Simulation summary

According to transition-state theory on r2SCAN+rVV10, one triplet O2 molecule in porous carbon-doped oxide (SiCOH) with a methyl-to-silicon ratio of 2:3 (Si$_{27}$C$_{18}$O$_{45}$H$_{54}$ supercell) (bottleneck geometry for a single cell: centre to nearest atom of the empty glass 2.79 Å, shortest guest–glass separation O···H 2.81 Å) (remark: not checked against measurements; the glass is a bond-switching model; the search can miss sites where the gas takes an electron or reacts; may be far too high, as there is hardly a barrier; the top is approximate, as no saddle converged; uncertain by an order of magnitude or more; a real film may be far more permeable) has a decadic logarithm of the gas permeability coefficient in mol·m⁻¹·s⁻¹·Pa⁻¹ for that cell at infinite dilution and 25 °C of -10.9, a decadic logarithm of the gas permeability coefficient in mol·m⁻¹·s⁻¹·Pa⁻¹ for that cell at infinite dilution and 200 °C of -11.4 and a decadic logarithm of the gas permeability coefficient in mol·m⁻¹·s⁻¹·Pa⁻¹ for that cell at infinite dilution and 400 °C of -11.6.

At the r2SCAN level, an O atom (neighbours Ga at 1.83 Å (which has 5 O), Ga at 1.86 Å (4 O), In at 2.37 Å (3 O); 3.74 Å from the defect) at an O vacancy holding one H (charge -1; as H on metal; the missing O was bonded to 1 In and 3 Ga; nearest metals In at 2.0 Å, Ga at 2.1 Å, Ga at 2.2 Å, Ga at 2.4 Å and Ga at 3.2 Å) in amorphous indium-gallium oxide (1:2 In:Ga) (remark: such values missed their lab check; a learned potential made the glass; metals trap two of the electrons, and in HSE06 such forms are almost never as stable as charge +1) shows a C_Q(¹⁷O) of 4.02 MHz and a quadrupolar asymmetry of 0.48.

At the r2SCAN + T-matrix and Boltzmann transport level, P$_{i}$ in 4H-carborundum [P6$_3$mc, No. 186] (4H polytype, +3 charge state, free-carrier scattering neglected, directionally averaged) (remark: this method missed its lab check on dopants that give free carriers; the defect's scattering is probably a little low) shows a κ$_{lat}$(300 K) at a defect concentration of 1×10¹⁷ cm⁻³ of 428 W m⁻¹ K⁻¹, a lattice thermal conductivity κ$_L$ (300 K, 1e18 defects/cm³) of 422 W m⁻¹ K⁻¹, a lattice heat conductivity for 1 × 10¹⁹ defects per cubic centimeter at 300 K of 376 W m⁻¹ K⁻¹, a 300 K lattice thermal conductivity at a defect density of 1E20 cm-3 of 247 W m⁻¹ K⁻¹ and a κ$_L$ at 300 K with 1 × 10²¹ defects/cm³ of 117 W m⁻¹ K⁻¹.

At the HSE06 on r2SCAN geometries level, an O atom (neighbours Ga at 1.85 Å (which has 4 O), Ga at 1.88 Å (4 O), Ga at 1.92 Å (4 O); 3.63 Å from the defect) at an O vacancy holding one H (charge 0; as H on metal; the missing O was bonded to 3 Ga; nearest metals Ga at 1.7 Å, Ga at 1.9 Å, Ga at 2.1 Å, Ga at 2.8 Å and Ga at 3.1 Å) in amorphous-phase Ga$_2$O$_3$ (remark: not checked against measurements; a learned potential made the glass; this form is never the stable one in HSE06) shows a ¹⁷O a$_{iso}$ of -117 MHz, a ¹⁷O hyperfine principal value (smallest in magnitude) of -106 MHz, an intermediate-magnitude principal value of the ¹⁷O hyperfine tensor of -106 MHz and a ¹⁷O HFC tensor principal value of greatest magnitude of -138 MHz.

According to LAK on r2SCAN geometries, an O atom (bonded to 2 In and 1 Ga; 3.58 Å from the defect) at an O vacancy holding one H (charge +1; as H on metal; the missing O was bonded to 1 In and 3 Ga; nearest metals Ga at 2.0 Å, In at 2.3 Å, Ga at 2.4 Å, Ga at 2.9 Å and In at 3.6 Å) in amorphous In-Ga oxide (In:Ga = 1:5) (remark: such values missed their lab check; a learned potential made the glass) has a C_Q(¹⁷O) of 5.08 MHz.

At the r2SCAN level, w-GaN:La with La at 33.3% of cation sites ((0001) film, -3% biaxial strain, one Ga$_{32}$La$_{16}$N$_{48}$ SQS) (remark: not checked against measurements) shows a lattice parameter a of 3.341 Å and a c of 5.753 Å.

At the HSE06 level, N on O's site in a stack of monoclinic HfO$_2$(010) between Mo(110) electrodes (interface 1, 1.4 Å from the electrode's outermost plane, site bonded to 2 Hf and 2 Mo, 9.4×10¹³ /cm²) (remark: one site in one model; only its sign was checked against measurements) shows a ΔSBH for electrons (positive = increase in effective work function) of 0.08 eV.

At the r2SCAN + T-matrix and Boltzmann transport level, C on Ga's site in zinc-blende GaP [F-43m] (charge +1, no free-carrier scattering, 1e20 defects/cm³) (remark: this method missed its lab check on dopants that give free carriers; the defect's scattering is probably a little low) shows an average phonon-defect scattering rate at 0.5 THz of 0.0091 ns⁻¹, an average phonon-defect scattering rate at 1 THz of 0.16 ns⁻¹, an average phonon-defect scattering rate at 1.5 THz of 1.0 ns⁻¹, an average phonon-defect scattering rate at 2 THz of 4.6 ns⁻¹ and an average phonon-defect scattering rate at 3 THz of 35 ns⁻¹.

According to r2SCAN + spin-orbit coupling + Boltzmann transport with a constant mean free path, caesium graphite [P6/mmm, No. 191] (geometry optimized at the r²SCAN level) (remark: the same calculation in r2SCAN missed its lab check; so anisotropic that a polycrystal's value can lie far from the mean) has a low-field Hall coefficient R$_0$ for H ∥ a at T = 295 K of -8.22 ×10⁻¹⁰ m³/C, a R$_H$ (ordinary, B → 0, B ∥ c, T = 295 K, negative if electron-like) of 1.14 ×10⁻¹⁰ m³/C and an ordinary Hall effect (OHE) coefficient averaged over orientations at 295 K (weak field, negative for electrons) of -5.10 ×10⁻¹⁰ m³/C.

According to rev-vdW-DF2, one Pd atom on free-standing pristine monolayer 1H-NbS2 (where it lands, in a periodic sheet of 48 atoms) has an E$_{vac}$ − E$_F$ on the atom's side of 5.84 eV.

At the PBEsol level, Al on Mo's site at the 1/2⟨111⟩ 71° mixed dislocation in Mo [Im-3m] (Burgers vector 1/2⟨111⟩, line along ⟨111⟩, glide plane (110), one defect per 8.1 Å of line) (remark: the same calculation in r2SCAN missed its lab check in other metals) shows a defect–dislocation interaction energy, with attraction counted as positive of 0.41 eV.

At the r2SCAN-D4//ωB97X-D3(BJ) level, the SiHI$_2$ + Cl⁺ + 2e⁻ channel in the electron ionization of gas-phase SiHClI$_2$ (remark: not checked against measurements) shows a 0 K thermochemical threshold energy of 17.36 eV.

At the PBEsol level, PdBi [P6$_3$/mmc, No. 194] (remark: not checked against measurements) shows an electron-phonon coupling constant λ of 0.470, an electron–phonon transport coupling parameter λ$_{tr}$ for current along a of 0.468, a transport electron-phonon coupling constant λ$_{tr}$ along c of 0.491 and a logarithmic average phonon frequency ω$_{log}$ of 8.08 meV.

According to r2SCAN, slip by 1/2[110] on the (001) plane in Cu$_3$Pt [Pm$\bar{3}$m, No. 221] (interplanar spacing 1.84 Å at the slip plane) (remark: not checked against measurements) has an unstable stacking-fault energy, relaxed only along the normal of 850 mJ/m², a normalized displacement at the GSFE curve maximum, with atoms relaxed only normal to the fault plane of 0.5, an ideal shear strength (atoms relaxed only normal to the slip plane) of 10.96 GPa and a γ-surface energy at the full slip vector, atoms relaxed only perpendicular to the slip plane of -19.9 mJ/m².

At the one-shot HSE06 on r2SCAN+rVV10 orbitals and geometries level, an unsupported (100) nanosheet of 6 cation layers taken from the θ polymorph of Al$_2$O$_3$ (C2/m) (Miller indices referred to a 11.8 × 2.9 × 5.6 Å cell, 2×1 surface cell, 3 HF adsorbed per 33 Å² cell on each surface) (remark: not checked against measurements; some molecules are loosely bound and turn easily; sensitive to the arrangement of H) shows an ionization energy shift with respect to the bare film (referenced to the bulk band edge, average of both faces) of 1.02 eV.

According to HSE06 on r2SCAN+rVV10 geometries, the antipolar Pbca phase of HfO$_2$ with 3.12% cation-site Nb and 1.56% anion-site N substitution (zero external stress, random alloy modelled by one Hf$_{31}$NbO$_{63}$N SQS) (remark: not checked against measurements) has a highest occupied level relative to that of the polar Pca2_1 phase, aligned at the anions of 0.11 eV and a conduction-band-minimum shift from the polar Pca21 phase's value, anion-aligned of 0.15 eV.

According to B3LYP-D4/C-PCM, the first transition state in the aqueous oxidation of the Si-Ge bond of Si(GeH3)(OH)2-GeH3 (a cluster model of SiGe) by H2O2 (3 further explicit waters, etchant at 1 mol/L, multistep oxidation; at this point: Si-O forms and H transfer) has a Si-Ge bond distance (bond to the leaving group) of 2.403 Å, an imaginary frequency magnitude of 374 1/cm, an interatomic distance r(Si-O) for the developing bond of 1.999 Å and a forming bond–leaving group bond angle of 88 deg.

At the optB88-vdW//rev-vdW-DF2 level, BOC(CH$_3$)(CHC(CH$_3$)(O)) adsorbed on the Ru(10$\bar{1}$5) surface (remark: the same calculation in rev-vdW-DF2 missed its lab check) shows a ΔE$_{form}$ (ref. BH$_3$(g), H$_2$O(g), CH$_4$(g), H$_2$(g)) of 1.00 eV.

At the r2SCAN level, a Ga atom (bonded to 4 O at 1.83 to 1.87 Å) in amorphous In-Ga-Zn-O (In:Ga:Zn = 1:3:2) (undefected host, quenched structure no. 4) (remark: such values missed their lab check; a learned potential made the glass) shows a ⁷¹Ga NMR quadrupolar coupling parameter C_Q of -12.6 MHz and a quadrupolar asymmetry of 0.34.

According to rev-vdW-DF2, HI adsorbed on Co(0001) (remark: this method missed its lab check) has an E$_{ads}$ (negative if bound) of -0.60 eV.

At the HSE06 level, Cu on Hf's site in monoclinic HfO2 [P21/c] (charge -1, spin 1, about C1 symmetry, nucleus: Hf with 7 O at 2.03 to 2.26 Å, 3.79 Å from the atom with the most spin) (remark: hardly checked against measurements for such a metal; the ground state is unsure; the isotropic part lacks core polarization) shows an isotropic hyperfine coupling constant of ¹⁷⁷Hf of 13.6 MHz and a ¹⁷⁷Hf anisotropic hyperfine parameter b (A∥ = a + 2b) of 1.36 MHz.

At the r2SCAN-D4//PBE0-D3(BJ) level, the gas-phase reaction Ru(EtCp)Me(CO)2 + SiH4 → Ru(EtCp)H(CO)2 + SiH3Me (remark: not checked against measurements) shows a reaction enthalpy ΔH$_r$ at T = 298 K of -67.9 kJ mol⁻¹.

At the r2SCAN+rVV10 level, the reaction Si-O + HCl → Si-Cl + H-O of one molecule with one Si-O bond in vitreous SiO$_2$ (for one 1.62 Å bond taken as typical, leaving O linking 2 Si at 142°, attacked Si 4-fold coordinated by O, before uptake of the gas molecule) (remark: a learned potential made the glass) shows a Bader charge on the attacked Si atom of 3.25 e and a q$_{Bader}$(leaving O) of -1.64 e.

According to ωB97M-V//ωB97X-D3(BJ), the gas-phase silylation Zn(C2H5)2 + Si2H6 → Zn(C2H5)(SiH3) + SiH3CH2CH3 (remark: not checked against measurements) has an activation enthalpy ΔH‡ at 298 K for the singlet pathway from isolated reactants of 133.9 kJ mol⁻¹.